DFT results

* Ca2AlF8, (100) film, about 13 Å thick (on the ordered crystal's own axes), with Sr for the outermost Ca: HSE06 density of states within about 0.2 eV of the Fermi energy 0.466 states/eV per atom
* Sc4NiCu3 (P4/mmm): r2SCAN cell length a 3.198 angstrom, cell parameter along the c axis 12.98 angstrom, theoretical density 5.368 g cm⁻³, average nearest-neighbor distance 2.774 angstrom, minimum distance between any two atoms 2.742 angstrom
* monoclinic TiSn3SAsSe6 (Cm), dopants far apart: r²SCAN+D3(BJ) density of states within about 0.4 eV of the Fermi energy 0.286 states/eV per atom
* triclinic InAl3P3As (P1), substitutional Sn impurity at the Al site (Sn(Al)) (site 2 of 3), 1 out of 12: BEEF-vdW (remark: doubtful: it includes the strain energy of another functional's geometry) energy of substitution 2.1 eV
* tetragonal SmNi2Ge2(100) (I4/mmm), 4.1 Å thin film: HSE06 magnetization M 1.2 μB per atom
* tetragonal Sc3CoAu2 (P4/mmm), substitutional Mg impurity at the Sc site (Mg(Sc)) (13-fold site), 1 out of 12: HSE06 density of states within about 0.4 eV of the Fermi energy 0.485 states/eV per atom, spin polarization ratio near the Fermi energy 5.56 %, M_tot per cell 3.781 Bohr magnetons, maximum site-projected spin moment 1.774 Bohr magnetons
* hexagonal GeSi5 (P-6m2), neutral O interstitial defect (O(i)), 48-atom supercell: HSE06 calculated maximum gap around the Fermi energy 0.848 eV, calculated E_LUMO − E_HOMO 0.848 eV
* orthorhombic Pd4BiAs3 (Imm2): PBEsol B_0 132 GPa
* tetragonal Sr2Rh3CuGa4 (P-4m2), neutral H interstitial defect (H(i)), 30-atom supercell: r2SCAN max. displacement of host atoms 0.103 angstrom
* monoclinic La2YGa3N6 (C2): PET-OMAD-S (machine-learned potential) volume per atom 15 A^3/atom
* orthorhombic K2Pd2CoS4 (Fmmm): PBEsol+SOC density of states within about 0.2 eV of the Fermi energy 0.351 states/eV per atom, maximum site-projected spin moment 0.941 Bohr magnetons, maximum on-site orbital magnetic moment (absolute value) 0.136 Bohr magnetons
* In2NAs (Pmc21), (110) surface, 6.7 Å film: PBEsol ionization potential 5.1 eV